At the HSE06 on r2SCAN geometries level, substitutional P on the C site at the Si core of the basal 90° Shockley partial dislocation in carborundum (SiC) [P6_3mc] (4H polytype, Burgers vector 1/3⟨1-100⟩, line along ⟨11-20⟩, glide plane (0001), core structure: glide set, with the single-period reconstruction, one defect per 12.3 Å of line) (remark: the same calculation in r2SCAN missed its lab check in Si) shows a segregation energy to the dislocation for charge state +1, sign chosen so that positive means attraction of 1.63 eV.